Calculated properties

An Y_Si center in beta-trisilicon tetranitride (P63/m) (charge -2, spin 1/2, about Cs symmetry, nucleus: Si with 4 N at 1.65 to 1.81 Å, 2.9 Å from the atom with the most spin, mean of 2 alike) was studied in DD-PBE0 on HSE06 geometries (remark: this charge is never the stable one), where its Voronoi spin population of the atom equals 0.161 electrons.

Within r2SCAN on HSE06 geometries, a Co_i center in 4H-carborundum (4H polytype, charge +1, spin 1, about C3v symmetry, nucleus: Si with 4 C at 1.88 to 1.90 Å, 3.78 Å from the atom with the most spin, mean of 3 alike) is found to have a Voronoi spin population of the atom of 0.010 electrons.

Within r2SCAN on HSE06 geometries, the C_O-C_O complex in monoclinic hafnium(IV) oxide (P21/c) (charge -1, spin 1/2, on the O site with 4 Hf at a mean 2.20 Å and the O site with 3 Hf at a mean 2.08 Å, about C1 symmetry, nucleus: Hf with 6 O at 2.02 to 2.51 Å and 1 C at 2.23 Å, 2.23 Å from the atom with the most spin) is found to have a Voronoi spin population of the atom of 0.071 electrons.

Within r2SCAN on HSE06 geometries, the Zn_Si-Zn_Si complex in diamond cubic elemental silicon (charge 0, spin 1, about D3d symmetry, nucleus: Si with 4 Si at 2.35 to 2.36 Å, 3.8 Å from the atom with the most spin, mean of 12 alike) (remark: the ground state is unsure; probably depends on the cell's size) is found to have a Voronoi spin population of the atom of 0.018 electrons.

Within r2SCAN on HSE06 geometries, a V_Ge center in zinc-blende GeSi (an ordered alloy, charge -3, spin 1/2, about C2v symmetry, nucleus: Si with 4 Ge at 2.41 to 2.46 Å, 4.39 Å from the atom with the most spin, mean of 2 alike) (remark: a lower, rearranged state exists; the state is in doubt) is found to have a Voronoi spin population of the atom of 0.045 electrons.